DFT results

| Compound | Symmetry | System | Theory | Remark | Result | measured |
|---|---|---|---|---|---|---|
| EuZn2PAs | P3m1 | (11-20) surface, 6.1 Å film | r2SCAN | doubtful | DOS within ~0.2 eV of E_F 0.417 states/eV per atom | - |
| Al4Ni3(001) slab | C2/m | 13.7 Å film | PBE | - | work function 4.40 eV | - |
| A-type Y2O3 | P-3m1 | (0001) surface, 11.6 Å film | PBEsol | - | conduction band minimum below the vacuum level 2.21 eV | Y2O3 (Ia-3): electron affinity 1.84 eV |
| Sn5MgO6 | - | 2D sheet | PBEsol | - | cell parameter a 5.399 Å; lattice parameter b 16.17 Å; average distance from each atom to its closest neighbor 2.120 Å; thickness d from the bottommost to the topmost atom 2.374 Å; average bond length from Sn to its 4 closest atoms 2.228 Å | - |
| TaCo2Ag | P4/mmm | - | SCAN | - | DOS within ~0.4 eV of E_F 0.373 states/eV per atom | - |
| MoSSe | P63mc | 2D sheet, 4 layers | TPSS | doubtful | work function 3.63 eV | - |
| NdCsTe2(11-20) slab | R-3m | 4.6 Å film | CHGNet 0.3.0 (machine-learned potential) | not the ground state | surface energy per unit area 0.27 J m⁻² | - |
| SnZrS4 | P2/m | 2D sheet, 2 layers | r2SCAN+rVV10 | - | cleaving energy 0.28 J m⁻² | - |
| tetragonal GaAgS2 | - | Na_{Ag}, 1 in 8 | LDA | - | cell parameter a 5.637 Å; lattice parameter c 10.43 Å; average nearest-neighbor distance at the 4-coordinate dopant site 2.572 Å; change in cell volume per atom 0.965 % | - |
| Al2Si2O7 | C2/c | (001) surface, 13.2 Å film | rigid-ion Morse (force field) | - | surface energy per unit area 2.39 J m⁻² | - |
| AgNi | R-3m | Zn_{Ag}, 1 in 16 | SevenNet-l3i5 (machine-learned potential) | - | substitutional energy -0.99 eV | - |
| WNiPbSrO6 | F-43m | - | r2SCAN | doubtful | average electron effective mass 0.84 mₑ | - |